Simulation summary

formula & space group & theory & result \\
\hline
monoclinic Na₂VCl₆ & P2₁/c & DFT-HSE06 & largest magnitude of the magnetisation integrated over one V-centred atomic sphere 0.95 μ_B \\
orthorhombic Ag₃PdF₆ & Fmmm & DFT-HSE06 & largest magnitude of the magnetisation integrated over one Pd-centred atomic sphere 0.67 μ_B \\